With HSE06 on r²SCAN geometries, we obtain for Mg_Al at the Al core of the 30° Shockley partial dislocation in cubic AlP in F-43m (Burgers vector 1/6⟨112⟩, line along ⟨110⟩, glide plane (111), core structure: glide set, with its core atoms paired along the line, one defect per 15.5 Å of line) (remark: the same calculation in r2SCAN missed its lab check in Si; includes the potential of a charged line, which depends on the cell) a binding energy to the dislocation, positive if they attract, Fermi level 55% of the way up the gap, charge +1 at the core and -1 in the bulk of 1.08 eV and a defect–dislocation interaction energy at defect charge q = -1, with attraction counted as positive of 0.18 eV.
Calculations on Nb on Hf's site next to interstitial N in monoclinic HfO2 in P21/c (charge +2) with r²SCAN (remark: such values missed their lab check, which had only other elements) yield a Hf 4f XPS binding energy shift from the pristine host (initial-state approximation, one atom 3.1 Å away from the defect center) of 0.60 eV, a Hf 4f XPS binding energy shift from the pristine host (initial-state approximation, one atom 3.3 Å away from the defect center) of 0.62 eV, a Hf 4f XPS binding energy shift from the pristine host (initial-state approximation, one atom 3.5 Å away from the defect center) of 0.60 eV and a Hf 4f XPS binding energy shift from the pristine host (initial-state approximation, one atom 3.6 Å away from the defect center) of 0.40 eV.
With r²SCAN with HSE06 band edges + a hydrogenic model with r²SCAN's band mass, we obtain for a Naᵢ center in orthorhombic ordered Mg₀.₅Zn₀.₅O in Pmc2₁ (chemically ordered alloy, growth conditions giving the lowest formation energy, Δμ(Na) = -0.66 eV with respect to elemental Na) (remark: a lower state may be missing; the host itself is unstable; the chemical potentials are unsure; not checked against measurements) a formation energy (charge 0, Fermi level at VBM) of 2.68 eV.
With HSE06, we obtain for Al migration by the interstitial mechanism in CaF2 in Fm-3m (path: the lowest for long-range travel, charge +1) (remark: a rival form or path lies close; not checked against measurements) an activation volume for migration (positive when the barrier increases with pressure) of 3.3 Å³, a minimum ∂E_m/∂ε_biax over orientations, (001) plane, tensile strain positive of -45 meV/%, a rate of change of the diffusion barrier with equibiaxial tensile strain in the (001) plane, highest value over orientations of -15 meV/%, a minimum strain derivative of the migration barrier over orientations, uniaxial stress along [110] (tensile strain positive) of -92 meV/% and a max. dE_m/dε over orientations (uniaxial stress ∥ [110], tensile ε > 0) of 69 meV/%.
Calculations on an In atom (neighbours O at 2.05, 2.07, 2.09, 2.18 and 2.42 Å; nearest metal In at 3.17 Å; 3.77 Å from the defect) at interstitial H (charge +1; as a hydroxyl; nearest metals In at 2.8 Å, Zn at 2.8 Å, In at 2.9 Å, Ga at 3.4 Å and In at 3.7 Å) in amorphous indium gallium zinc oxide with an atomic ratio of In:Ga:Zn = 10:1:1 with LAK on r²SCAN geometries (remark: such values missed their lab check, which had only other elements; a learned potential made the glass; includes a lasting rearrangement of the glass) yield an indium-115 quadrupolar coupling C_Q of -155 MHz and an asymmetry parameter η of the electric field gradient tensor of 0.89.
Calculations on an O atom (bonded to 3 Ga; 1.35 Å from the defect) at an O vacancy with two H 4.2 and 7.2 Å away (charge +2; as one H on metal and a hydroxyl; the missing O was bonded to 3 Ga; the metals nearest to the vacant site are Ga at 1.9 Å, Ga at 2.2 Å, Ga at 2.3 Å, Ga at 3.0 Å and Ga at 3.0 Å) in amorphous In-Ga-O with In:Ga = 1:5 with r²SCAN (remark: not checked against measurements; a learned potential made the glass; without the cell's charged background, about 0.2 eV higher per unit of positive charge; with the core hole its sign may differ) yield an initial-state contribution to the O 1s binding energy shift from the average over O atoms in the defect-free film of 0.35 eV and an initial-state oxygen 1s core-electron binding energy minus that of the same atom without the defect of 0.82 eV.
With r²SCAN, we obtain for a Si dangling bond with three O back-bonds plus an added Cl atom near the interface between SiO₂ and Si(001), model 2 (2.6 Å deep in a-SiO₂, measured from interface 1) (remark: one site in one model; the site was built around H, so may be tight; a lower structure may be missing; not checked against measurements) a chlorine binding energy (positive when bound, relative to the free atom) for a charge-conserving reaction at q = 0 of 4.62 eV, a binding energy E_b with respect to a free Cl atom (E_F at the Si VBM, E_b > 0 if bound) of 4.62 eV, a binding energy relative to an isolated Cl atom with the Fermi level at Si midgap (positive = bound) of 4.62 eV and a dissociation energy to release a free Cl atom with the Fermi level at the CBM of Si (positive if bound) of 4.62 eV.
Calculations on CCO adsorbed on the Rh(111) surface precovered with 3.0 × 10^14 CHC/cm² (cell cross-section 1.01 nm^2) with RPBE//rev-vdW-DF2 (remark: the same calculation in rev-vdW-DF2 missed its lab check on clean surfaces) yield a ΔE_form with CH₄, H₂O and H₂ gases as the energy reference of 3.67 eV and a coverage-induced change in adsorption energy from the clean surface (positive if weaker) of 0.23 eV.
With r²SCAN+rVV10, we obtain for Ir(111)-O(2×2) at θ_O = 1/4 ML in fcc sites, after 15.7 nm⁻² of F adsorb (1.02 nm^2 surface supercell) (remark: a rebuilt layer, which a real surface needn't reach; from a provisional projection) a ⟨ICOHP⟩ of F–Ir bonds, added F bound to 1 Ir of -4.62 eV and a mean BO(F–Ir) by ICOBI, added F bonded to 1 Ir of 0.57.
With RPBE//rev-vdW-DF2, we obtain for Si₂Cl₆* → 2 SiCl₃* over the (111) face of C54-structured TiSi₂, Si-terminated and bearing 3.7 N(CH₃)₂ per nm² (cell cross-section 1.36 nm^2) (remark: only an estimate, as no saddle converged) an apparent activation energy relative to the gas-phase reactant of 2.67 eV.
With ωB97M-V/SMD//B3LYP-D4 with no outer waters, we obtain for the [B(H₂PO₄)₂(OH)(H₂O)] species in an aqueous medium (tetrahedral, singlet, ligand bound by 2 phosphoryl O, protonated at phosphoryl O ×4; ligand, in any protonation state: phosphate) a B charge in Knizia's intrinsic atomic orbital scheme of 0.91 e, an IAO ligand charge q(H₂PO₄), mean per ligand of -0.44 e, a net IAO charge on the coordinated water molecule of 0.31 e, a hydroxide ligand IAO charge of -0.33 e and a charge of the most positive hydrogen atom in the intrinsic atomic orbital basis of 0.461 e.
Calculations on an O atom (bonded to 4 In; 2.97 Å from the defect) at interstitial H (charge +1; as a hydroxyl; nearest metals Ga at 2.7 Å, Ga at 2.7 Å, In at 2.8 Å, In at 2.8 Å and In at 3.0 Å) in amorphous In-Ga-Zn oxide (In:Ga:Zn = 4:1:1) with r²SCAN (remark: such values missed their lab check; a learned potential made the glass) yield a ¹⁷O NMR quadrupolar coupling parameter C_Q of -1.63 MHz and an asymmetry parameter η of the electric field gradient tensor of 0.87.